First-principles data

We ran r2SCAN meta-GGA on orthorhombic Ir6ZnGa2Al3 [Immm] and found that its bulk modulus is 250 GPa.
We ran r2SCAN meta-GGA on orthorhombic SrReO4 [Cmcm] and found that its bulk modulus is 113 GPa.